{"compound": "gas-phase dissociative electron attachment e⁻ + SiH2F(NsBu2) → SiHF(NsBu2)⁻ + H", "method": "ωB97M-V//ωB97X-D3(BJ)", "remark": "not checked against measurements", "thermochemical threshold energy at 0 K [eV]": 2.51}
{"compound": "gas-phase dissociative electron attachment e⁻ + MoO2Cl(OEt) → MoO2(OEt) + Cl⁻", "method": "B2GP-PLYP-D3(BJ)//ωB97X-D3(BJ)", "remark": "not checked against measurements", "thermochemical threshold energy at 0 K [eV]": 0.93}
{"compound": "gas-phase dissociative electron attachment e⁻ + SnMe(NH2)3 → Sn(NH2)3 + CH3⁻", "method": "PBE0-D3(BJ)//ωB97X-D3(BJ)", "remark": "not checked against measurements", "thermochemical threshold energy at 0 K [eV]": 2.74}
{"compound": "gas-phase ion-pair formation e⁻ + SnH2(NMe3) → SnH2⁻ + NMe3⁺ + e⁻", "method": "PBE0-D3(BJ)//ωB97X-D3(BJ)", "remark": "not checked against measurements", "thermochemical threshold energy at 0 K [eV]": 7.36}
{"compound": "the gas-phase dissociative ionization e⁻ + PtCl(CO)2 → Pt(CO)2 + Cl⁺ + 2 e⁻", "method": "r2SCAN-D4//ωB97X-D3(BJ)", "remark": "not checked against measurements", "thermochemical threshold energy at 0 K [eV]": 15.33}
{"compound": "gas-phase dissociative electron attachment e⁻ + PH2(iPr) → PH2⁻ + iPr", "method": "ωB97M-V//ωB97X-D3(BJ)", "remark": "not checked against measurements", "thermochemical threshold energy at 0 K [eV]": 1.61}
{"compound": "gas-phase dissociative electron attachment e⁻ + ZnHMe → ZnMe + H⁻", "method": "B2GP-PLYP-D3(BJ)//ωB97X-D3(BJ)", "remark": "not checked against measurements", "thermochemical threshold energy at 0 K [eV]": 2.77}
{"compound": "gas-phase dissociative electron attachment e⁻ + SnMe3(OMe) → SnMe3 + OCH3⁻", "method": "B2GP-PLYP-D3(BJ)//ωB97X-D3(BJ)", "remark": "not checked against measurements", "thermochemical threshold energy at 0 K [eV]": 2.03}
{"compound": "gas-phase DEA channel SiCl3(SH) + e⁻ → SiCl3⁻ + SH", "method": "CCSD(T)//ωB97X-D3(BJ)", "remark": "not checked against measurements", "thermochemical threshold energy at 0 K [eV]": 0.91}
{"compound": "ionizing collision of an electron with a free TiF2(NH3) molecule producing TiF(NH3) + F⁺ + 2e", "method": "ωB97M-V//ωB97X-D3(BJ)", "remark": "not checked against measurements; a ground state's spin is unsure", "thermochemical threshold energy at 0 K [eV]": 24.16}
{"compound": "gas-phase dissociative ionization e⁻ + GeMe2Cl → GeMeCl + CH3⁺ + 2 e⁻", "method": "ωB97M-V//ωB97X-D3(BJ)", "remark": "not checked against measurements", "thermochemical threshold energy at 0 K [eV]": 11.40}
{"compound": "the gas-phase dissociative ionization e⁻ + NbEtCl4 → NbCl4⁺ + C2H5 + 2 e⁻", "method": "r2SCAN-D4//ωB97X-D3(BJ)", "remark": "not checked against measurements", "thermochemical threshold energy at 0 K [eV]": 9.10}
{"compound": "I⁻ production by DEA to gas-phase NH2I with NH2 as the neutral fragment", "method": "r2SCAN-D4//ωB97X-D3(BJ)", "remark": "not checked against measurements", "thermochemical threshold energy at 0 K [eV]": -1.30}
{"compound": "PF4⁺ formation from gas-phase PF5 (e⁻ + PF5 → PF4⁺ + F + 2e⁻)", "method": "r2SCAN-D4//ωB97X-D3(BJ)", "remark": "not checked against measurements", "thermochemical threshold energy at 0 K [eV]": 13.16}
{"compound": "gas-phase dissociative electron attachment e⁻ + Al(SiMe3)Cl2 → AlCl2 + SiMe3⁻", "method": "CCSD(T)//ωB97X-D3(BJ)", "remark": "not checked against measurements", "thermochemical threshold energy at 0 K [eV]": 2.22}
{"compound": "gas-phase dissociative ionization e⁻ + GaMe(nPr) → GaMe + nPr⁺ (rearranged) + 2 e⁻", "method": "ωB97M-V//ωB97X-D3(BJ)", "remark": "not checked against measurements", "thermochemical threshold energy at 0 K [eV]": 8.26}